Calculated properties

formula & symmetry & case & functional & computed E$_g$^dir [eV] & strain energy [meV atom⁻¹] & half-trace of the in-plane stress tensor (compression negative) [GPa] \\
\hline
Zn$_2$Hg$_2$SeTe$_3$ & #156 & -0.8% biaxial strain in the (10-10) plane & HISS & 0.664 & 1.171 & -0.755 \\